DFT results

Q: What does HSE06 give for vanadium on W's site in free-standing monolayer WS2 (2H) under 2% biaxial tension (remark: a hybrid suits the metal reservoir poorly; not checked against measurements)?
A: The charge-neutral formation energy with respect to bcc vanadium and bcc tungsten is -0.09 eV.

Q: What does PBEsol (partly with r2SCAN force constants) + T-matrix and Boltzmann transport give for a B substitutional in cubic C (Fd-3m) (uncharged, spin moment 1 μ_B per defect, 1e20 defects per cm³) (remark: the same calculation in r2SCAN missed its lab check; leaves out scattering by the defect's spin or reorientation; the change in the bonds probably reaches beyond the atoms calculated; rough, as its electronic state depends on the k-points; the force constants are rough; sensitive to a small gap between the defect's levels)?
A: The average defect scattering rate of 4 THz phonons from mass contrast alone is 0.00045 ns⁻¹, the average defect scattering rate of 6 THz phonons from mass contrast alone is 0.0023 ns⁻¹, the average defect scattering rate of 8 THz phonons from mass contrast alone is 0.0079 ns⁻¹, the average defect scattering rate of 12 THz phonons from mass contrast alone is 0.048 ns⁻¹, the average defect scattering rate of 16 THz phonons from mass contrast alone is 0.25 ns⁻¹ and the average defect scattering rate of 24 THz phonons from mass contrast alone is 0.94 ns⁻¹.

Task: estimate the ωB97M-V//ωB97X-D3(BJ) result for the appearance of Cl⁺ from gaseous SiCl2(NH3) under electron impact (co-products: SiCl(NH3) + 2 e⁻) (remark: not checked against measurements).
Answer: 0 K thermochemical limit for the reaction 17.54 eV

Task: estimate the rev-vdW-DF2 result for outward diffusion of N at the Si-terminated MnP-type RhSi(011) surface (axes b < a < c, 1.3 N atoms/nm², from its most stable site 2.15 to 4.3 Å deep to that up to 2.15 Å deep) (remark: not checked against measurements; a whole plane shifted sideways, so it may depend on the slab's size).
Answer: ZPE-uncorrected overall barrier 1.00 eV, zero-point energy correction to the barrier -0.04 eV and prefactor of the rate constant at 300 °C 9.9e+12 s⁻¹